When orthorhombic Tl3VO4 (thallium(I) orthovanadate) in Imm2 is calculated with r2SCAN, the E_form is -1.68 eV atom⁻¹.

We ran r2SCAN on tetragonal ZrTa2N in I4/mmm and found that its signed spin polarisation of the current (majority +, minority −) is 0.00 %, its smallest principal plasma frequency is 3.73 eV, its largest principal plasma frequency is 4.62 eV, its product of bulk resistivity and electron mean free path is 14.5 10⁻¹⁶ Ω m², its best-axis ρλ product is 13.2 10⁻¹⁶ Ω m² and its highest ρλ among the transport axes is 18.1 10⁻¹⁶ Ω m².